First-principles data

r²SCAN+rVV10 gives In2SbTe5 (C2/m) a ΔEf of -0.28 eV/atom.
DFT-r2SCAN gives ScV2Ge (Pmmm, #47) a ΔEf of -0.47 eV/atom.
r²SCAN+U gives Cu2ThO4 (I41/a, #88) a ΔEf of -2.23 eV/atom.
r²SCAN+rVV10 gives Y2PtSe5 (C2/m, #12) a ΔEf of -1.36 eV/atom.
DFT-r2SCAN predicts that Zr2Ge (I4/mcm, #140) has a ΔEf of -0.81 eV/atom.
r²SCAN+U+rVV10 gives Fe2O3 (C2/m) a ΔEf of -1.66 eV/atom. In the lab, Fe2O3 (R-3c) shows a formation enthalpy of -824.2 kJ/mol, or -1.708 eV/atom.
r²SCAN+rVV10 gives Cu2Zn3S4 (P3m1, #156) (NSP calculation) a ΔEf of -0.70 eV/atom.
DFT-r2SCAN predicts that Hf4GaSb3 (R3, #146) has a ΔEf of -0.53 eV/atom.
DFT-r2SCAN predicts that Na4SrLa3Ta2V6O24 (P1, #1) has a ΔEf of -2.98 eV/atom.
DFT-r2SCAN gives ScBeCF (P63mc, #186) a ΔEf of -1.67 eV/atom.
DFT-r2SCAN gives TbTiVN4 (P212121, #19) a ΔEf of -1.42 eV/atom.
r²SCAN+U+rVV10 predicts that Fe2Nb4O13 (C2/m, #12) has a ΔEf of -2.62 eV/atom.